Calculated properties

Q: What does r2SCAN give for Ti3WRu2 (space group P4/mmm)?
A: The nearest neighbours (Ti–Ru) is 2.66 Å and the nearest neighbours (Ti–W) is 2.73 Å.

Q: What does r²SCAN+rVV10 give for Cs₆BrCl₅ (space group #12)?
A: The nearest neighbours (Cs–Cl) is 3.42 Å and the nearest neighbours (Cs–Br) is 3.56 Å.

Q: What does r2SCAN give for Li₂CdP₄O₁₂ (space group #62)?
A: The nearest neighbours (P–O) is 1.47 Å, the nearest neighbours (Li–O) is 2.00 Å and the nearest neighbours (Cd–O) is 2.19 Å.

Q: What does r2SCAN give for ZrPd₆Te (space group #123)?
A: The nearest neighbours (Pd–Pd) is 2.80 Å, the nearest neighbours (Zr–Pd) is 2.80 Å and the nearest neighbours (Pd–Te) is 2.84 Å.

Q: What does r²SCAN+U give for Na2CdMnCl6 (space group R3)?
A: The nearest neighbours (Mn–Cl) is 2.52 Å, the nearest neighbours (Cd–Cl) is 2.60 Å and the nearest neighbours (Na–Cl) is 2.73 Å.

Q: What does r²SCAN+rVV10 give for CoS₆F₂ (space group #2)?
A: The nearest neighbours (Co–F) is 1.92 Å and the nearest neighbours (S–S) is 2.05 Å.

Q: What does r2SCAN give for MoRu3 (space group P-6m2)?
A: The nearest neighbours (Ru–Ru) is 2.64 Å and the nearest neighbours (Mo–Ru) is 2.73 Å.

Q: What does r2SCAN give for ErAl2 (space group Fd-3m)?
A: The nearest neighbours (Al–Al) is 2.75 Å and the nearest neighbours (Er–Al) is 3.23 Å.